{"compound": "the asymmetric 41.0° grain boundary (1 -11 7)/(3 -3 1) (Σ57) in L12 Al3Sc", "method": "DFT-r2SCAN", "distance from the center of the largest interstitial hole to the nearest nucleus [Å]": 2.38}
{"compound": "Sc-rich APB on (2 1 0) with R = 1/2[1 -1 1] in CsCl-type ScAl", "method": "DFT-r2SCAN", "remark": "without spin, though a magnetic state lies lower", "distance from the center of the largest interstitial hole to the nearest nucleus [Å]": 2.00}
{"compound": "(21-31) twin boundary in hcp rhenium", "method": "DFT-r2SCAN", "maximum interstitial hole radius (hole center to nearest nucleus) [Å]": 1.99}
{"compound": "the Σ83 (992)[1-10] symmetric tilt grain boundary in bcc W", "method": "DFT-r2SCAN", "maximum interstitial hole radius (hole center to nearest nucleus) [Å]": 2.13}
{"compound": "asymmetric 51.7° grain boundary (6 -8 5)/(2 0 -1) (Σ25) in fluorite CoSi2", "method": "DFT-r2SCAN", "remark": "may depend on the cell's size", "distance from the center of the largest interstitial hole to the nearest nucleus [Å]": 2.50}
{"compound": "Σ93 (825)[11-2] symmetric tilt grain boundary in fcc Cu", "method": "DFT-r2SCAN", "maximum interstitial hole radius (hole center to nearest nucleus) [Å]": 1.95}
{"compound": "fcc Rh symmetric tilt GB (Σ = 25, GB plane (430), tilt axis [001])", "method": "DFT-r2SCAN", "maximum interstitial hole radius (hole center to nearest nucleus) [Å]": 2.15}
{"compound": "asymmetric 48.9° grain boundary (1 -4 0)/(-10 -2 7) (Σ51) in fcc Ir", "method": "DFT-r2SCAN", "distance from the center of the largest interstitial hole to the nearest nucleus [Å]": 2.29}
{"compound": "Σ5 (001) twist grain boundary in diamond-cubic Si", "method": "DFT-r2SCAN", "maximum interstitial hole radius (hole center to nearest nucleus) [Å]": 2.56}
{"compound": "twin boundary with (323) boundary plane in WSi2 (C11b structure)", "method": "DFT-r2SCAN", "maximum interstitial hole radius (hole center to nearest nucleus) [Å]": 2.08}
{"compound": "(31-43) twin boundary in hcp ruthenium", "method": "DFT-r2SCAN", "maximum interstitial hole radius (hole center to nearest nucleus) [Å]": 2.14}
{"compound": "asymmetric 44.4° grain boundary (1 -11 5)/(-1 -1 1) (Σ21) in CsCl-type RhAl", "method": "DFT-r2SCAN", "distance from the center of the largest interstitial hole to the nearest nucleus [Å]": 2.22}
{"compound": "Σ57 (445)[1-10] symmetric tilt boundary of a bcc molybdenum bicrystal", "method": "DFT-r2SCAN", "maximum interstitial hole radius (hole center to nearest nucleus) [Å]": 2.15}
{"compound": "Σ3 (771)/(113)[1-10] asymmetric tilt GB in B1-TiN", "method": "DFT-r2SCAN", "maximum interstitial hole radius (hole center to nearest nucleus) [Å]": 2.01}
{"compound": "the Σ3 (774)/(558)[1-10] asymmetric tilt grain boundary in bcc Nb", "method": "DFT-r2SCAN", "remark": "may depend on the cell's size", "maximum interstitial hole radius (hole center to nearest nucleus) [Å]": 2.13}
{"compound": "Σ35 (513)[11-2] symmetric tilt grain boundary in fcc Ag", "method": "DFT-r2SCAN", "maximum interstitial hole radius (hole center to nearest nucleus) [Å]": 2.15}
{"compound": "[1-100] symmetric tilt grain boundary with (11-23) boundary plane in hcp Hf", "method": "DFT-r2SCAN", "remark": "the boundary is a wide layer", "maximum interstitial hole radius (hole center to nearest nucleus) [Å]": 2.25}
{"compound": "Σ11 (110) twist grain boundary in fcc Al", "method": "DFT-r2SCAN", "maximum interstitial hole radius (hole center to nearest nucleus) [Å]": 2.17}
{"compound": "(013) twin interface in monoclinic HfO2", "method": "DFT-r2SCAN", "remark": "a lower structure may exist; may depend on the cell's size", "maximum interstitial hole radius (hole center to nearest nucleus) [Å]": 2.33}
{"compound": "CsCl-type IrAl 1/2[1 -1 1](3 1 0) antiphase boundary", "method": "DFT-r2SCAN", "distance from the center of the largest interstitial hole to the nearest nucleus [Å]": 1.81}
{"compound": "fcc Au Σ13(431)[-111] STGB", "method": "DFT-r2SCAN", "remark": "may depend on the cell's size", "maximum interstitial hole radius (hole center to nearest nucleus) [Å]": 2.20}
{"compound": "(201)[010] symmetric tilt boundary of C11b-MoSi2", "method": "DFT-r2SCAN", "maximum interstitial hole radius (hole center to nearest nucleus) [Å]": 2.32}
{"compound": "[1-100] symmetric tilt grain boundary with (22-43) boundary plane in hcp Os", "method": "DFT-r2SCAN", "maximum interstitial hole radius (hole center to nearest nucleus) [Å]": 2.18}
{"compound": "the Σ39 (752)[-111] symmetric tilt grain boundary in CsCl-type RuAl", "method": "DFT-r2SCAN", "maximum interstitial hole radius (hole center to nearest nucleus) [Å]": 2.10}
{"compound": "Σ17 (410)/[001] symmetric tilt GB in B1-HfN", "method": "DFT-r2SCAN", "maximum interstitial hole radius (hole center to nearest nucleus) [Å]": 2.33}
{"compound": "(321) twin boundary in β-tin", "method": "DFT-r2SCAN", "remark": "r2SCAN puts another bulk phase lower; the boundary is a wide layer", "maximum interstitial hole radius (hole center to nearest nucleus) [Å]": 2.78}
{"compound": "(-1 0 1)//(0 0 -1) asymmetric boundary (47°) in MnP-structured NiSi", "method": "DFT-r2SCAN", "remark": "may depend on the cell's size", "distance from the center of the largest interstitial hole to the nearest nucleus [Å]": 2.14}
{"compound": "the Σ83 (735)[11-2] symmetric tilt grain boundary in diamond-cubic Ge", "method": "DFT-r2SCAN", "remark": "may depend on the cell's size", "maximum interstitial hole radius (hole center to nearest nucleus) [Å]": 2.93}
{"compound": "Σ5 (430)/(100)[001] asymmetric tilt grain boundary in bcc Ta", "method": "DFT-r2SCAN", "maximum interstitial hole radius (hole center to nearest nucleus) [Å]": 2.28}
{"compound": "52° asymmetrical (-8 -3 1)//(4 1 1) grain boundary of CuAl2 (θ phase)", "method": "DFT-r2SCAN", "distance from the center of the largest interstitial hole to the nearest nucleus [Å]": 2.17}
{"compound": "the Σ29 (423)[11-2] symmetric tilt grain boundary in diamond-cubic C", "method": "DFT-r2SCAN", "maximum interstitial hole radius (hole center to nearest nucleus) [Å]": 1.84}
{"compound": "Σ9 (111)/(-1-15)[1-10] asymmetric tilt grain boundary in rock-salt ZrN", "method": "DFT-r2SCAN", "maximum interstitial hole radius (hole center to nearest nucleus) [Å]": 2.24}